Calculated properties

Task: estimate the r²SCAN+rVV10 result for the band of the Hf-O stretch of O bonded to Hf and Mo (mixed with the antisymmetric Hf-O stretch of OH bonded to two Hf; one mode per cell) at the reacting site after the step O-H* + MoO2Cl2 → O-MoO2Cl* + HCl on hydroxylated monoclinic HfO2(001), with 7.6 bridging OH per nm² (1.1 nm² cell) (remark: not checked against measurements; the product may have lower forms; less sure, as it couples to atoms that were held).
Answer: surface-normal component of the infrared intensity per cell 2.4 km/mol

Q: What does rev-vdW-DF2 give for the band of the Hf-N stretch of N bonded to two C and Hf (mixed with the skeletal bend at N bonded to two C and Hf; N-C stretch of CH2 bonded to C and N; the lower in wavenumber of 2 such; 2 modes per cell) at the reacting site before the step O-H* + O-Hf(NEtMe)3* → (O)2Hf(NEtMe)2* + HNEtMe (earlier: Hf(NEtMe)4 binds at O-H and loses NEtMe as HNEtMe) on amorphous SiO$_{2}$ surface with 4.1 OH groups per nm² (in-plane cell area of 1.5 nm²) (remark: not checked against measurements; one small patch, and a learned potential made the glass)?
A: The surface-normal component of the infrared intensity per cell is 2.5 km/mol.

Task: estimate the DFT (PBEsol) result for the band of the C-H stretch of CH3 bonded to Mo and Si (the highest in wavenumber of 3 such; 2 modes per cell) at the reacting site before the step F* + SiMe3* → SiMe3F (earlier: SiMe3F dissociates at its bond to F) on clean Mo(110) surface (in-plane cell area of 1.1 nm²) (remark: not checked against measurements).
Answer: surface-normal component of the infrared intensity per cell 3.0 km/mol

Q: What does rev-vdW-DF2 give for the band of the Si-Cl stretch of Cl bonded to Si (one mode per cell) at the reacting site before the step Cl* + H* → HCl(g) (with both atoms from the first of two neighbouring top atoms that aren't dimerised (SiH-Cl and SiH-H); each site atom also has an outer H) on (2×1) Si(001) with H termination everywhere else (in-plane cell area of 2.4 nm²) (remark: not checked against measurements)?
A: The surface-normal component of the infrared intensity per cell is 23 km/mol.

Q: What does rev-vdW-DF2 give for the band of the Si-O stretch of OH bonded to Si (mixed with the antisymmetric Si-N stretch of NH bonded to two Si; the lower in wavenumber of 2 such; 6 modes per cell) on β-Si$_{3}$N$_{4}$(0001) with 6.0 OH/nm² and 6.0 NH/nm² (in-plane cell area of 1.5 nm²) (remark: not checked against measurements)?
A: The surface-normal component of the infrared intensity per cell is 0.0 km/mol.

Q: What does DFT (PBEsol) give for the band of the umbrella of CH3 bonded to Si (3 modes per cell) at the reacting site before the step O-SiMe3* + Al2Me6 → O-Al2Me5* + SiMe4 (earlier: SiMe3(NMe2) binds at O-H and loses NMe2 as HNMe2) on OH-terminated α-Al$_{2}$O$_{3}$(0001) with 15.3 bridging OH nm⁻² (in-plane cell area of 1.4 nm²) (remark: not checked against measurements)?
A: The surface-normal component of the infrared intensity per cell is 34 km/mol.

Task: estimate the DFT (PBEsol) result for the band of the bend of OH bonded to two Zn (the lower in wavenumber of 2 such; 2 modes per cell) at the reacting site after the step O-MoO2Cl* + H2O → O-MoO2(OH)* + HCl (earlier: MoO2Cl2 binds at O-H and loses Cl as HCl) on amorphous InGaZnO$_{4}$ surface with 6.9 OH groups per nm² (in-plane cell area of 1.2 nm²) (remark: not checked against measurements; one small patch, and a learned potential made the glass; the product may have lower forms).
Answer: surface-normal component of the infrared intensity per cell 17 km/mol

Q: What does rev-vdW-DF2 give for the band of the umbrella of CH3 bonded to three Ru (one mode per cell) at the reacting site after the step AlMe2(OiPr) → AlMe(OiPr)* + Me* on bare Ru(0001) (1.0 nm² cell) (remark: not checked against measurements; the product may have lower forms)?
A: The surface-normal component of the infrared intensity per cell is 10 km/mol.

Task: estimate the DFT (PBEsol) result for the band of the wag of SH2 bonded to Zn (the 3rd highest in wavenumber of 3 such; one mode per cell) at the reacting site after the step S-H* + MoO2Cl2 → S-MoO2Cl* + HCl on H$_{2}$S/zb-ZnS(110) (one molecule per top-layer Zn, 1/3 dissociated into SH and H) (in-plane cell area of 1.2 nm²) (remark: not checked against measurements; the product may have lower forms; rough, from few k-points).
Answer: integrated IR absorption intensity per cell, summed over both in-plane polarisations 15 km/mol

Task: estimate the DFT (PBEsol) result for the band of the scissor of CH2 bonded to two C (the lower in wavenumber of 2 such; one mode per cell) at the reacting site after the step Ru(EtCp)2 → C14H17Ru* + H* (Ru(EtCp)2 dissociates at a C-H bond of an ethyl's CH3) on Ir(111) with a (2×2) O adlayer at quarter-monolayer coverage in fcc hollows (in-plane cell area of 1.0 nm²) (remark: not checked against measurements; the product may have lower forms).
Answer: surface-normal component of the infrared intensity per cell 0.0 km/mol

Task: estimate the DFT (PBEsol) result for the band of the symmetric stretch of H bonded to B and Ge (one mode per cell) at the reacting site after the step B2H6(g) → BH3* + BH3(g) (at two bonded surface atoms (bare Ge and bare Ge)) on otherwise H-covered Ge(110) (1.4 nm² cell) (remark: not checked against measurements; the product may have lower forms).
Answer: surface-normal component of the infrared intensity per cell 3.9 km/mol

Task: estimate the DFT (PBEsol) result for the band of the Hf-Cl stretch of Cl bonded to Hf (one mode per cell) at the reacting site after the step HfCl4 → HfCl3* + Cl* on bare (10$\bar{1}$0) facet of GaN (in-plane cell area of 1.0 nm²) (remark: not checked against measurements; the product may have lower forms; less sure, as it couples to atoms that were held).
Answer: surface-normal component of the infrared intensity per cell 22 km/mol